Compound & Symmetry & Case & Theory & Remark & Result \\
\hline
HfZrN$_{2}$ & P$\bar{6}$m2 & - & PW91 & - & energy of formation -1.95 eV per atom \\
HfGeO$_{4}$ (hafnium germanate) & Pmn2$_{1}$ & - & CHGNet 0.3.0 (machine-learned potential) & - & shear modulus (Hill average) 81.15 GPa; Young's modulus (Hill average) 215.4 GPa; Poisson's ratio (Hill average) 0.327; longitudinal speed of sound in a polycrystal 6.370 km/s; transverse speed of sound in a polycrystal 3.229 km/s; elastic Debye temperature 481.5 K \\
Mo$_{2}$Se$_{3}$Te & Imm2 & - & DFT-LDA & doubtful: it includes the strain energy of another functional's geometry & energy of formation -0.59 eV per atom \\
Co$_{4}$AlGe$_{3}$ & R3 & - & MACE-MPA-0 (machine-learned potential) & without LO-TO splitting & top optical phonon 357 cm⁻¹ \\
Au3Ag2Sn & C2/m & - & GGA-PBE & - & density of states within about 0.2 eV of the Fermi level 0.236 states/eV per atom \\
ZrPCl & P3m1 & +1.2% biaxial strain in the (0001) plane & DFT-LDA & - & energy relative to the unstrained cell 2.552 meV/atom; mean in-plane stress, positive in tension 1.517 GPa \\
ZrSi$_{2}$O$_{6}$ & C222 & P = 1.5 GPa & GGA-PBEsol & - & calculated smallest direct gap 5.326 eV \\
TaSi$_{4}$C$_{5}$ & P3m1 & biaxially strained by +1.5% in the (0001) plane & r²SCAN & - & strain normal to the (0001) plane -0.534 % \\
TaNbC$_{2}$ & Pmmn & in the unit cell of TaNbN$_{2}$ & r2SCAN+rVV10 & - & density of states within about 0.2 eV of the Fermi level 0.299 states/eV per atom \\
Au$_{3}$Ag$_{3}$Sn$_{2}$ & Pmm2 & uniaxial strain ∥ [010]: +1.6% & GGA-PBEsol & - & energy relative to the unstrained cell 1.364 meV/atom; uniaxial stress, positive in tension 1.515 GPa \\
In$_{2}$Al$_{2}$BAs$_{5}$ & Cm & (001)-plane biaxial strain: -3%, cell clamped out of plane & HSE06@PBE & - & calculated smallest direct gap 1.106 eV \\
2H-tungsten diselenide & - & (0001)-plane biaxial strain: +2%, cell clamped out of plane & r2SCAN+rVV10 & - & energy relative to the unstrained cell 11.75 meV/atom; mean in-plane stress, positive in tension 4.479 GPa \\